Simulation summary

| Crystal | Symmetry | Case | Functional | Remark | Result |
|---|---|---|---|---|---|
| MgMo<sub>2</sub>Si<sub>2</sub> | P4/mbm, #127 | - | PBEsol | - | heat of formation -0.37 eV atom⁻¹ |
| GeK<sub>2</sub>MgSe<sub>4</sub> | I-42m, #121 | (001) facet, 10.0 Å thick film | PBEsol | - | ionization potential 5.19 eV |
| Cr<sub>5</sub>V | Cmmm, #65 | (010) facet, 12.0 Å thick film | HSE06 | - | E<sub>vac</sub> − E<sub>F</sub> 4.88 eV |
| Zr6In2N | Fm-3m | (111) surface, 15.4 Å film | PBEsol | - | E<sub>vac</sub> − E<sub>F</sub> 4.16 eV |
| La<sub>2</sub>PdPt<sub>3</sub>Sn<sub>2</sub> | P3m1, #156 | - | r2SCAN | - | unit-cell parameter a 4.615 Å; lattice parameter c 9.615 Å |
| BiCu<sub>3</sub>Se<sub>4</sub> | Pmn2<sub>1</sub>, #31 | - | SevenNet-l3i5 (machine-learned potential) | - | lowest zone-centre optic mode frequency (negative when imaginary) 25.21 cm-1 |
| InKS | Cmcm, #63 | (001) facet, 15.0 Å thick film | LDA | doubtful: it includes the strain energy of another functional's geometry | surface energy σ 0.27 J/m² |
| Zr5NbC6 | C2/m | N substituting for C (site 2 of 2), 1 in 18 | rev-vdW-DF2 | doubtful: it includes the strain energy of another functional's geometry | energy of substitution -2.06 eV |
| AgCl<sub>6</sub>LiMnPb | R3, #146 | - | r2SCAN | - | bulk modulus B 29 GPa |
| AsIn<sub>3</sub>S<sub>3</sub> | Cm, #8 | (010) facet, 10.1 Å thick film | PBEsol | - | CBM depth below vacuum 4.54 eV |
| C<sub>4</sub>Nb<sub>4</sub>Ti | I4/m, #87 | (001) facet, 4.4 Å thick film | HSE06 | doubtful | E<sub>vac</sub> − E<sub>F</sub> 3.28 eV |
| Cd<sub>2</sub>CsKSb<sub>2</sub> | P-3m1, #164 | (11-20) facet, 9.6 Å thick film | r2SCAN | - | average distance from each atom to its closest neighbor 3.018 Å; z<sub>max</sub> − z<sub>min</sub> of the slab's atomic positions 7.948 Å; minimum atomic pair distance r<sub>min</sub> 2.658 Å |
| GeO<sub>4</sub>Si | P2<sub>1</sub>/c, #14 | - | WC | - | hole effective mass (harmonic mean over directions) 1.253 m_0 |
| F<sub>8</sub>Zn<sub>2</sub>Zr | C2/m, #12 | (100) facet, 9.4 Å thick film | r2SCAN | - | surface energy σ 0.34 J/m² |
| O<sub>6</sub>Pb<sub>2</sub>TiZr | Cm, #8 | N<sub>O</sub> center (next to 2 Zr), substituted fraction x = 1/18 | r²SCANh | - | computed highest occupied to lowest unoccupied eigenvalue gap 1.488 eV; total spin magnetic moment of the cell 1 μ_B; maximum atom-resolved spin moment 0.708 μ_B |
| Co<sub>2</sub>Si<sub>2</sub>Zr | I4/mmm, #139 | Zn<sub>Co</sub> center, substituted fraction x = 1/10 | N12 | - | energy of substitution 1.62 eV |
| Cu<sub>3</sub>Mg<sub>2</sub>Pd<sub>3</sub> | Pmmm, #47 | Mg<sub>Cu</sub><sup>×</sup> center (next to 4 Cu, 4 Mg and 4 Pd), 32-site supercell | r²SCAN+D3(BJ)-ATM | - | mean density of states in a window of roughly ±0.4 eV centred on E<sub>F</sub> 0.223 states/eV per atom |
| Cd<sub>2</sub>HgTe<sub>3</sub> | - | thin film exposing the (010) face, ~14 Å thick ({110} of the parent cubic lattice), outermost Te replaced by S | r2SCAN | - | ionization potential 5.39 eV |
| AgCd<sub>2</sub>Ce | Fm-3m, #225 | (110) facet, 5.0 Å thick film | PBEsol | - | surface energy σ 0.87 J/m² |
| C<sub>4</sub>Mo<sub>2</sub>SiZr | P3m1, #156 | (11-20) facet, 6.8 Å thick film | HISS+SOC | doubtful | computed energy gap 0.31 eV |
| AsF<sub>5</sub>Ge | P1, #1 | - | SCAN | doubtful | hole effective mass (harmonic mean over directions) 2.565 m_0 |
| Ag<sub>7</sub>Pt<sub>5</sub> | Pm, #6 | O<sub>i</sub><sup>×</sup> center, Pt-rich environment, 36 atoms per supercell | HSE06 | doubtful: it includes the strain energy of another functional's geometry | E<sub>form</sub> 1.71 eV |
| 2H-BaNiO3 | P63/mmc, hexagonal | W_Ni defect, 1 in 6 | PBEsol | - | energy of substitution -4.67 eV |
| AsCu<sub>6</sub>SbSe<sub>8</sub> | Amm2, #38 | - | PBEsol | - | cell volume per atom 21.8 Å³/atom |
| Hf<sub>4</sub>S<sub>8</sub>Te<sub>2</sub>Zr | - | Zr<sub>Hf</sub><sup>×</sup> center (5-fold site) in a sheet, supercell size: 30 atoms, reference: pure elements | r2SCAN | - | E<sub>form</sub> -0.03 eV |
| C15 Rh<sub>2</sub>Sm | - | Cu<sub>Rh</sub> center, 25% Cu-doped | PBEsol | - | mean density of states in a window of roughly ±0.4 eV centred on E<sub>F</sub> 2.919 states/eV per atom; spin polarisation near the Fermi level 82.74 %; total spin magnetic moment of the cell 10.71 μ_B; maximum atom-resolved spin moment 5.390 μ_B |
| Mo<sub>2</sub>O<sub>4</sub>Zn | P-1, #2 | Va<sub>Mo</sub><sup>×</sup> center (site 2 of 2), 42-site supercell | HSEsol | - | mean density of states in a window of roughly ±0.4 eV centred on E<sub>F</sub> 0.126 states/eV per atom |
| NbW4S8Se2 | Cm | - | optB88-vdW | - | mean density of states in a window of roughly ±0.4 eV centred on E<sub>F</sub> 0.267 states/eV per atom |
| Au2AgZn4 | R-3m | (0001) surface, 13.8 Å film | PBEsol | - | mean density of states in a window of roughly ±0.2 eV centred on E<sub>F</sub> 0.281 states/eV per atom |
| GaLaPd<sub>2</sub> | R-3m, #166 | (11-20) facet, 13.1 Å thick film | HSE06 | - | E<sub>vac</sub> − E<sub>F</sub> 3.66 eV |
| CuLaNiY | Amm2, #38 | - | LDA | - | mean density of states in a window of roughly ±0.4 eV centred on E<sub>F</sub> 0.861 states/eV per atom |
| Pt<sub>2</sub>Se<sub>3</sub>Te<sub>3</sub>Ti | P3m1, #156 | Cl<sub>Te</sub> center (site 3 of 3), substituted fraction x = 1/12 | r²SCAN+D3(BJ) | - | unit-cell parameter a 3.827 Å; lattice parameter c 16.73 Å; average distance from the impurity site to the 3 nearest atoms 2.613 Å; relative change in volume per atom -0.176 % |